{"formula": "rhombohedral perovskite NiLaO3", "xc": "r²SCAN", "density of states within about 0.4 eV of the Fermi level [states/eV per atom]": 0.117, "spin polarisation near the Fermi level [%]": 90.82, "largest spin moment on one atom [μB]": 1.008}
{"formula": "monoclinic Ag3Au2", "sg": "C2/m, monoclinic", "xc": "PET-OMAD-S (machine-learned potential)", "bulk modulus [GPa]": 128}
{"formula": "NaCaLuH6", "sg": "P-6", "xc": "HSE06", "calculated widest gap near the Fermi level [eV]": 4.247, "calculated gap between filled and empty levels [eV]": 4.247}
{"formula": "In3Ga5Se4S4", "sg": "P1", "case": "neutral O interstitial, 32-atom cell, from the pure elements", "xc": "r²SCAN+rVV10", "remark": "doubtful: it includes the strain energy of another functional's geometry", "defect formation energy [eV]": -1.80}
{"formula": "tetragonal AuRbC2 (110) surface", "sg": "P4/mmm, tetragonal", "case": "6.3 Å thin film", "xc": "PBEsol", "surface energy [J/m²]": 0.13}
{"formula": "In2Al3P5", "sg": "R3m", "case": "(11-20) surface, 4.0 Å film", "xc": "PBEsol", "mean distance to the nearest neighbour [Å]": 2.355, "distance between the film's outermost nuclei [Å]": 2.731, "shortest distance between two atoms [Å]": 2.292}
{"formula": "orthorhombic ordered GaAs0.5Sb0.5", "sg": "Pmn2_1, orthorhombic", "case": "Sn_Ga (next to 1 As and 3 Sb), sublattice concentration 1/16", "xc": "r²SCAN-L", "remark": "doubtful: it includes the strain energy of another functional's geometry", "substitution energy [eV]": 1.24}
{"formula": "orthorhombic In8IrLa2", "sg": "Cmmm, orthorhombic", "case": "Zr_La, sublattice concentration 1/6", "xc": "SevenNet-0 (machine-learned potential)", "substitution energy [eV]": 1.16}